DFT results

Task: estimate the r2SCAN meta-GGA result for PdIr2Co (space group R-3m, no. 166).
Answer: unscreened plasma energy of the conduction electrons 6.09 eV, minimum unscreened plasma energy over polarizations 3.75 eV, localised surface plasmon Q factor (−ε_1/ε_2) for 633 nm light 0.99, opaque-surface solar absorptance α_sol 22 %, light transmittance τ_v of a 10 nm layer 15 % and spectral extent of optical hyperbolicity 0.00 eV

Q: What does r2SCAN meta-GGA give for AlZn2Y (space group Cmcm, no. 63)?
A: The spectral reflectance R(λ) at 450 nm is 49 %, the spectral reflectance R(λ) at 550 nm is 46 %, the spectral reflectance R(λ) at 633 nm is 45 % and the spectral reflectance R(λ) at 650 nm is 49 %.

Q: What does r2SCAN meta-GGA give for Pd2Ni5 (space group Ibam, no. 72)?
A: The atomic volume is 12.2 Å³ per atom.

Task: estimate the r2SCAN+U result for Mn4Ni2Zn3O12 (space group C2/c, no. 15).
Answer: n-type DOS effective mass 0.36 m₀, effective density of states in the conduction band at room temperature 5.5e+18 cm^-3, energy of the next same-spin conduction band above the lowest conduction band 0.25 eV, energy of the opposite-spin conduction band minimum above the CBM 1.31 eV, m_h* 6.4 m₀ and hole DOS effective mass 5.1 m₀